First-principles data

We ran hybrid DFT (HSE06) on Hf2SiGeO8 (space group I-4m2) (SL with (m, n) = (1, 1)) and found that its CBM effective mass is 0.56 m0.